Simulation summary

AgPdSe4 [P2/m] / DFT (r2SCAN) / field gradient Vzz (Ag) 9.75 ×10²¹ V/m² / field gradient's asymmetry (Ag) 0.24
SrMg5Au3 [Cmcm] / DFT (r2SCAN) / field gradient Vzz (Sr) 3.08 ×10²¹ V/m² / field gradient's asymmetry (Sr) 0.10 / quadrupole coupling size (Sr) 22.7 MHz / highest NQR line (Sr) 3.78 MHz